Computed values

PBEsol run on α-cristobalite SiO2(101) with 4.9 single silanols per nm², band of the bend of OH bonded to Si (mixed with the Si-O stretch of OH bonded to Si; one mode per cell) at the reacting site after the step O-MoCl3(OH)* + H2O → O-MoCl2(OH)2* + HCl (earlier: MoCl5 binds at O-H and loses Cl as HCl, then H2O replaces the grafted group's Cl with OH, releasing HCl), 1.6 nm² cell (remark: not checked against measurements; the product may have lower forms) finished: infrared intensity (per cell, field normal to the surface) = 2.4 km/mol